First-principles data

According to rev-vdW-DF2, Hg3HfCl6 [P-1] has a magnetic moment per atom of 0.0 μB/atom.
According to r2SCAN, KLiZnS2 [I-4m2, no. 119] has a formation energy from the elements of -1.3 eV atom⁻¹.
According to r2SCAN, pyrite-type SiP2 [Pa-3] has a formation energy from the elements of -0.1 eV atom⁻¹.
According to HSE06, BiMg2O2(PO4) [Cmcm, no. 63] has a calculated band gap E_g of 5.1 eV.
According to r2SCAN+rVV10, LiNbF6 [R-3, no. 148] has a density ρ of 3.60 g/cm3, an E_compound − E_competing phases of -81 meV atom⁻¹ and a cohesive energy per atom of 5.12 eV atom⁻¹.
According to PBEsol, NbNi2Ir [Pmmn, no. 59] has a magnetic moment per atom of 0.0 μB/atom.
At the r2SCAN level, Ru3GaSiP [P212121, no. 19] shows a mean atomic volume of 13 Å3/atom.
According to r2SCAN, CaMg2Cd [Cmcm, no. 63] has a mean atomic volume of 26 Å3/atom.
At the PBEsol level, Pd4PtInP [P4/mmm] shows an electron-phonon resistivity at 300 K of 13 micro-ohm cm.
At the r2SCAN level, CsTaO3 [Pmma] shows a density ρ of 6.16 g/cm3 and a cohesive energy per atom of 6.19 eV atom⁻¹.
According to r2SCAN, VO2F [Cc, no. 9] has an electronic dielectric constant of 4.52, a wavenumber of the lowest optical phonon at the Γ point of 89 cm^-1, an ω_max(Γ) with LO–TO splitting of 1056 cm^-1 and a mean polar phonon frequency of 198 cm^-1.
At the r2SCAN level, antiperovskite Y3AlC shows a width of the photon-energy range with indefinite permittivity of 0.00 eV, a chroma C* of 9, a lightness L* of 74, an a* value of 1, a CIELAB b* of -9 and an integrated solar absorptance A_sol of an optically flat surface of 54 %.
At the r2SCAN, for the best-conducting or the mean polarisation level, Rb4HCl2 [R-3m, no. 166] shows an interband onset energy (interband ε₂ = 1, best-conducting or average polarisation) of 4.59 eV and a lowest plasmon resonance energy (max-conductivity or avg. polarization) of 1.39 eV.
At the PBE level, NaMg2As2H [P4mm, no. 99] shows a density ρ of 2.57 g/cm3, an E_compound − E_competing phases of 106 meV atom⁻¹ and a cohesive energy per atom of 2.44 eV atom⁻¹.
According to linear response in PBEsol, LuPtSn [P-62m, no. 189] has an electron-phonon coupling parameter λ_el-ph of 0.28.
At the HSE06 level, CuSH [R3m] shows a calculated smallest direct gap of 2.14 eV.
At the r2SCAN+U level, α-NaMnO2 [C2/m] shows a magnetic moment per atom of 0.0 μB/atom.
According to r2SCAN+rVV10, KPd2Se3 [R-3m, no. 166] has a formation energy from the elements of -0.7 eV atom⁻¹.
According to r2SCAN+rVV10, SrAu2 [Imma, no. 74] has a formation energy from the elements of -0.8 eV atom⁻¹.
At the r2SCAN+rVV10 level, TiSiSe4 [C2/m] shows a magnetic moment per atom of 0.0 μB/atom.
At the r2SCAN+rVV10 level, Cs4Ni6Sb3As3 [P-6m2, no. 187] shows a spin polarization P of the electric current (P < 0 for minority spin) of 0.0 %, a r.m.s. velocity on the Fermi surface of 3.31 10⁵ m/s, a minimum plasma frequency over all directions of 0.63 eV, a bulk resistivity times mean free path, ρ_0λ of 31.2 10⁻¹⁶ Ω m², a best-axis resistivity scaling figure of merit ρ_0 × λ of 11.1 10⁻¹⁶ Ω m² and a resistivity scaling figure of merit ρ_0 × λ (worst axis) of 325.7 10⁻¹⁶ Ω m².
At the r2SCAN level, FeTi3Te6 [P-31m] shows a magnetic moment per atom of 0.2 μB/atom.
According to r2SCAN+rVV10, BaGaSn [P3m1, no. 156] has a magnetic moment per atom of 0.0 μB/atom.
At the r2SCAN level, Sr2CdMoO6 [C2/m, no. 12] shows a magnetic moment per atom of 0.0 μB/atom.